Calculated properties

orthorhombic Ca<sub>3</sub>Ni<sub>2</sub>Sn<sub>2</sub> [Pbcm] / r²SCAN / field gradient Vzz (Ni) 3.55 ×10²¹ V/m² / field gradient's asymmetry (Ni) 0.62 / quadrupole coupling size (Ni) 13.9 MHz / highest NQR line (Ni) 7.40 MHz
monoclinic Tm<sub>4</sub>N<sub>2</sub>S<sub>3</sub> [C2/m] / r2SCAN shifted to the HSE06 gap / refractive index at long wavelengths 2.39 / electronic permittivity 5.71 / refractive index at 589 nm 2.51 / birefringence at long wavelengths 0.053 / birefringence at 589 nm 0.069 / onset of direct absorption at 1 per μm 3.34 eV
orthorhombic VFeB<sub>3</sub> [Cmcm] / r²SCAN / colour CIELAB (L*) 77 / colour CIELAB (a*) 2 / colour CIELAB (b*) 2 / colour CIELAB (C*) 3
MnPd14Ag [P4/mmm] / r²SCAN / formation energy -0.10 eV/atom
MgPt5Zn2 [I4/mmm] / r²SCAN / permittivity at 633 nm (ε1) -4.7 / permittivity at 633 nm (ε2) 31
CaZrAs2 [R3m] / r²SCAN / mean interband ε2 from 800 to 2500 nm 15
orthorhombic La<sub>2</sub>CuO<sub>4</sub> (lanthanum copper oxide) [Cmce] / r²SCAN / quadrupole coupling size (Cu) 50.3 MHz / highest NQR line (Cu) 25.2 MHz
tetragonal BaSn [I4<sub>1</sub>/amd] / r²SCAN / interband ε2 (0.5 eV) 15 / interband ε2 (0.75 eV) 15 / interband ε2 (1 eV) 6.1 / interband ε2 (1.25 eV) 5.3 / interband ε2 (1.5 eV) 7.6 / interband ε2 (2 eV) 14
Tl2PtI4 [P4/mmm] / HSE / computed band gap 1.56 eV
orthorhombic BaAgIn<sub>3</sub> [Cmcm] / r²SCAN / shear modulus 21.4 GPa / Young's modulus 55.6 GPa / Poisson ratio 0.30 / density 6.94 g/cm³ / hydrostatic bulk modulus 46.0 GPa / universal anisotropy index 0.62
LiPuF6 [R-3] / r2SCAN+U / nearest neighbours (Li–F) 2.01 Å / nearest neighbours (Pu–F) 2.07 Å
orthorhombic MgGa<sub>2</sub>Al [Pnma] / r²SCAN / field gradient Vzz (Mg) 0.35 ×10²¹ V/m² / field gradient's asymmetry (Mg) 0.49 / quadrupole coupling size (Mg) 1.66 MHz / highest NQR line (Mg) 0.479 MHz / field gradient Vzz (Al) -1.37 ×10²¹ V/m² / field gradient's asymmetry (Al) 0.99